Within DFT (r2SCAN), TiTaAl<sub>4</sub> in Amm2, No. 38 is found to have a density of states within about 0.2 eV of the Fermi level of 0.390 states/eV per atom, a Drude plasma energy (mean over directions) of 4.544 eV and a resistivity times mean free path, ρλ (mean over directions) of 14.04 10⁻¹⁶ Ω m².
Within DFT (PBEsol), dinickel boride in P-62m, No. 189 is found to have a lowest optical phonon at the zone centre (negative if imaginary) of 35.80 cm⁻¹.
CaCu2SiS4 in I-42m was studied in PET-OMAD-S (machine-learned potential), where its shear modulus (Hill average) equals 15.59 GPa, its Young's modulus (Hill average) equals 43.26 GPa, its elastic constant C11 equals 114.5 GPa, its elastic constant C12 equals 75.75 GPa, its elastic constant C13 equals 61.90 GPa and its elastic constant C33 equals 54.40 GPa.
Within DFT (PBEsol), IrNi<sub>2</sub>InC in P4/mmm, No. 123 is found to have a volume of 12 Å³ per atom.
Within AM05, ZrVCoSi<sub>2</sub> in I-4m2, No. 119 is found to have a magnetic moment of 0.4 μB per atom.
Hf<sub>2</sub>Ti<sub>2</sub>CN in Pm, No. 6 was studied in PET-OMat-S (machine-learned potential), where its shear modulus (Hill average) equals 112.8 GPa, its Young's modulus (Hill average) equals 279.0 GPa, its Poisson's ratio (Hill average) equals 0.236, its longitudinal speed of sound in a polycrystal equals 5.958 km/s, its transverse speed of sound in a polycrystal equals 3.501 km/s and its elastic Debye temperature equals 475.0 K.
Within r2SCAN+D3(BJ), TiZr<sub>2</sub>S<sub>3</sub>Se<sub>3</sub> in P3m1, No. 156 is found to have a computed band gap of 0.5 eV.
Ba<sub>3</sub>Au<sub>2</sub>Cd<sub>2</sub>As<sub>4</sub> in P-3m1, No. 164 was studied in PBEsol+D3(BJ) (remark: doubtful: it includes the strain energy of another functional's geometry), where its formation energy equals -0.8 eV per atom.
Within hybrid DFT (HSE06), B5N3PAs in Imm2 is found to have a computed band gap of 1.3 eV.
Mg<sub>5</sub>CdO<sub>6</sub> in P-6m2, No. 187 (on the lattice of Mg5ZnO6) was studied in hybrid DFT (HSE06), where its onset of strong absorption (10 per μm) equals 6.152 eV, its reflectance at 589 nm equals 6.281 %, its refractive index at 589 nm equals 1.669, its extinction coefficient at 589 nm equals 0.000, its refractive index at 193 nm equals 1.833 and its extinction coefficient at 193 nm equals 0.181.
As measured, Cu2ZnSiTe4 (stannite, I-42m) at ambient pressure has a band gap of 1.47 eV (300 K, direct). Within DD-RSH-CAM, stannite-type Cu<sub>2</sub>ZnSiTe<sub>4</sub> (at 1.5 GPa) is found to have a computed smallest direct gap of 1.353 eV.
Within r2SCAN+SOC, CrMo<sub>3</sub>Ru<sub>2</sub> in R-3m, No. 166 (+2.4% biaxial strain in the (11-20) plane) is found to have a density of states within about 0.2 eV of the Fermi level of 0.672 states/eV per atom, an energy relative to the unstrained cell of 22.95 meV/atom and a mean in-plane stress, positive in tension of 10.05 GPa.
Within N12, La<sub>3</sub>FeSn in P4mm, No. 99 is found to have a formation energy of -0.4 eV per atom.
Within LAK, TaWNb<sub>2</sub>C<sub>4</sub> in Pmm2, No. 25 is found to have a density of states within about 0.2 eV of the Fermi level of 0.599 states/eV per atom.
Ti<sub>3</sub>VC<sub>3</sub>N in R3m, No. 160 was studied in DFT (PBEsol) (remark: without LO-TO splitting), where its highest zone-center phonon equals 731 cm⁻¹.
BaZn2P2 in I4/mmm was studied in rSCAN (remark: doubtful: it includes the strain energy of another functional's geometry), where its formation energy equals -0.8 eV per atom.